First-principles data

When Mg3HfZr5N3 (space group Cm) is calculated with hybrid DFT (HSE06) (remark: doubtful), the mixing enthalpy with respect to C2/m MgZr₂N and C2/m MgHf₂N is -1.465 meV per atom.